r²SCAN gives an O atom (bonded to 2 Ga and 1 Zn; 2.87 Å from the defect) at interstitial H (charge -1; as H on metal; nearest metals Zn at 1.6 Å, Ga at 1.9 Å, Ga at 2.9 Å, Ga at 2.9 Å and Ga at 3.0 Å) in amorphous gallium zinc oxide with an atomic Ga:Zn ratio of 2:1 (remark: such values missed their lab check; a learned potential made the glass; usually not the lowest form at this charge) a nuclear quadrupole coupling constant C_Q of ¹⁷O of 4.85 MHz and an EFG asymmetry parameter η of 0.58.
HSE gives an H interstitial near the interface of pseudomorphic Al0.25Ga0.75As with GaAs(001) (5.7 Å into the GaAs from interface 1, bonded to 1 As + 1 Ga at charge +1, bonded to 1 Ga at charge -1) (remark: one site in one model; its depth differs with its charge; this method missed its lab check) an effective correlation energy U_eff at charge state 0 of -0.87 eV.
r2SCAN on HSE06 geometries gives the N-Zr pair (N_i–Zr_Hf) in baddeleyite-type HfO2 (charge 0, spin 1/2, about C1 symmetry, nucleus: N with 1 O at 1.38 Å, 2 Hf at 2.18 to 2.21 Å and 1 Zr at 2.73 Å, part of the defect and with the most spin) (remark: this charge is never the stable one) a ¹⁴N NQCC of -6.19 MHz and a site spin magnetisation (Voronoi-cell integration) of 0.681 electrons.
binary-encounter-Bethe (BEB) theory on G0W0 levels//ωB97X-D3(BJ) gives gaseous Ga(CH2SiMe3)Cl2 (name: dichloro(trimethylsilylmethyl)gallium) (remark: not checked against measurements) a total ionization cross section at an incident electron energy of 12 eV of 0.467 Å², a total ionization cross section at an incident electron energy of 15 eV of 3.29 Å², a total ionization cross section at an incident electron energy of 20 eV of 9.50 Å², a total ionization cross section at an incident electron energy of 30 eV of 17.7 Å², a total ionization cross section at an incident electron energy of 50 eV of 24.0 Å² and a total ionization cross section at an incident electron energy of 70 eV of 25.1 Å².
HSE gives Pt on Si's site next to Zn on Si's site in diamond cubic Si (Fd-3m) (charge -1, spin 1/2, about Cs symmetry, nucleus: Pt with 3 Si at 2.32 to 2.34 Å and 1 Zn at 2.54 Å, part of the defect and with the most spin) (remark: transition-metal guests' couplings missed their lab check; sensitive to the k-mesh; much of the isotropic part may be the PAW potential's error; rough, as it's sensitive to the k-mesh; the orbital term is left out, and may be large) a ¹⁹⁵Pt hyperfine A-tensor eigenvalue closest to zero of 185 MHz, a platinum-195 hyperfine interaction principal value of second-largest magnitude of -594 MHz, a largest-magnitude principal value of the ¹⁹⁵Pt hyperfine tensor of -597 MHz and a core-polarisation contribution to the ¹⁹⁵Pt Fermi-contact hyperfine constant of -170 MHz.
r2SCAN+rVV10 gives a surface O atom (bonded to Zr, and to Zr of the adsorbate; 0.6 Å above the adsorbate-free surface's top heavy atom) beside the adsorbed product of the step (O)2Zr(NEtMe)2* + H2O → (O)2Zr(NEtMe)(OH)* + HNEtMe (earlier: Zr(NEtMe)4 binds at O-H and loses NEtMe as HNEtMe, then the grafted group loses NEtMe as HNEtMe to another O-H) on monoclinic ZrO2(-111) hydroxylated to 4.5 bridged OH groups/nm² (coverage 0.75 per nm²) (remark: the product may have lower forms) a bond length d(O-Zr) of 2.05 angstrom and an O–Zr bond length to the adsorbate of 1.90 angstrom.
HSE06 on r2SCAN geometries gives an O atom (bonded to 4 In; 2.87 Å from the defect) at interstitial H (charge -1; as H on metal; nearest metals In at 2.1 Å, In at 2.2 Å, In at 2.4 Å, In at 2.5 Å and In at 3.2 Å) in In2O3 with an amorphous structure (remark: such values missed their lab check; a learned potential made the glass; usually not the lowest form at this charge; includes a lasting rearrangement of the glass) a nuclear quadrupole coupling constant C_Q of ¹⁷O of -3.29 MHz.
r2SCAN on HSE06 geometries predicts that Hf on Si's site next to interstitial Cu in alpha-quartz SiO2 (P3221) (charge 0, spin 1/2, about C1 symmetry, nucleus: O with 1 Si at 1.59 Å and 1 Hf at 1.98 Å, 2.56 Å from the atom with the most spin) (remark: this charge is never the stable one) has an eQV_zz/h at the ¹⁷O nucleus of -2.48 MHz and a site spin magnetisation (Voronoi-cell integration) of 0.107 electrons.